Crystal & System & Theory & Remark & Result \\
\hline
barium-doped HfO$_{2}$ in the polar Pca2_1 phase, Ba on 3.12% of cation sites with compensating V_O on 1.56% of O sites & clamped to the polar phase's (111) plane at +3% biaxial strain, in its own lowest orientation, one quasi-random Hf31BaO63 cell & DFT-PBEsol & not checked against measurements & theoretical band gap (counting any defect levels) 3.98 eV \\
polar orthorhombic (Pca21) HfO2 with Si on 6.25% of the cation sites, with the dopants filling adjacent cation planes in turn, normal to the polar phase's b axis & stress-free, Hf30Si2O64 cell & HSE06 on r²SCAN+rVV10 geometries & not checked against measurements & theoretical band gap (counting any defect levels) 6.12 eV \\
monolayer MoSe2 on a polar monolayer of α-In2Se3-type Ga2Se3 & 2×2 on √3×√3 cells, rotated by 30°, the polar layer strained to fit, the polar layer's dipole away from MoSe2, which lies on its sixfold side & rev-vdW-DF2 with spin-orbit coupling & not checked against measurements & theoretical band gap 0.37 eV \\
antipolar orthorhombic (Pbca) Hf0.5Zr0.5O2 with La on 3.12% of the cation sites, Sc on 3.12% of the cation sites and compensating vacancies on 1.56% of the O sites & stress-free, one quasi-random Hf15Zr15LaScO63 cell & HSE06 on r²SCAN+rVV10 geometries & not checked against measurements & theoretical band gap (counting any defect levels) 5.26 eV \\
perovskite-phase SrHfO$_{3}$ with 1 yttrium and 1 niobium co-substituted for hafnium in every 8 formula units & lowest arrangement found, stress-free, space group P-1 & DD-PBE0 on r²SCAN+rVV10 geometries & not checked against measurements & theoretical band gap 4.95 eV \\
ZrO$_{2}$ in the antipolar Pbca structure, dual-substituted on the cation sublattice with 12.5% In and 12.5% Nb & stress-free, one quasi-random Zr24In4Nb4O64 cell & HSE06 on r²SCAN+rVV10 geometries & not checked against measurements & theoretical band gap (counting any defect levels) 4.55 eV \\
t-phase (P42/nmc) HfO$_{2}$ with La and Gd dopants on 3.12% and 3.12% of the cation sites and compensating vacancies on 1.56% of the O sublattice & stress-free, one quasi-random Hf30LaGdO63 cell & HSE06 on r²SCAN+rVV10 geometries & not checked against measurements; the tetragonal cell is distorted, and is tetragonal only on average; 4f levels left out & theoretical band gap (counting any defect levels) 5.89 eV \\
TiO$_{2}$:Al (rutile, 2 Al_Ti + 1 V_O in 8 f.u.) & lowest arrangement found, (110) film at +1% biaxial strain, space group Cm & DD-PBE0 on r²SCAN+rVV10 geometries & not checked against measurements & theoretical band gap 3.77 eV \\
anatase TiO2 with 2 Sc for Ti and 2 F for O in 8 formula units & lowest arrangement found, stress-free, space group C2/m & r²SCAN+rVV10 & not checked against measurements & theoretical band gap 2.72 eV \\
gallium-doped Hf$_{0.5}$Zr$_{0.5}$O$_{2}$ in the polar Pca2_1 phase, Ga on 6.25% of cation sites with compensating V_O on 1.56% of O sites & clamped to the polar phase's (001) plane at 0% biaxial strain, in its own lowest orientation, one quasi-random Hf15Zr15Ga2O63 cell & HSE06 on r²SCAN+rVV10 geometries & not checked against measurements & theoretical band gap (counting any defect levels) 5.14 eV \\
Al/F co-doped SrTiO$_{3}$ perovskite (1 Al replacing Ti and 1 F replacing O per 4 f.u.) & lowest arrangement found, stress-free, space group P4 & DFT (LDA) & not checked against measurements & theoretical band gap 1.70 eV \\
(Sc, Ta) co-doped rutile TiO$_{2}$ with 2 Sc and 2 Ta on Ti sites in 8 formula units & lowest arrangement found, stress-free, space group Imma & DD-PBE0 on r²SCAN+rVV10 geometries & not checked against measurements & theoretical band gap 3.64 eV \\